Calculated properties

Pb4SeS3 (R-3m) by r2SCAN => density 7.62 g/cm³, energy above competing phases 4 meV/atom, cohesive energy 3.50 eV/atom
Na6Zn(SO4)4·2H2O (P-1, #2) by r²SCAN+rVV10 => density 2.86 g/cm³, energy above competing phases -3 meV/atom, cohesive energy 4.25 eV/atom
Sc2CdH2 (I4/mmm, #139) by r2SCAN => density 4.87 g/cm³, energy above competing phases -33 meV/atom, cohesive energy 3.37 eV/atom, states at Fermi level 0.28 per eV per atom
Na2Te4O9 (P-1) by r2SCAN => density 4.96 g/cm³, energy above competing phases -12 meV/atom, cohesive energy 3.76 eV/atom